{"compound": "BaSr3Zn2As2Sb2", "space_group": "Pm", "method": "evGW@r2SCAN", "calculated band gap [eV]": 1.06}